First-principles data

Crystal & Symmetry & System & Functional & WF [eV] \\
\hline
CuGa2Rh(001) surface & No. 67 & terminated by 2 Cu over Ga & DFT-r2SCAN & 4.44 \\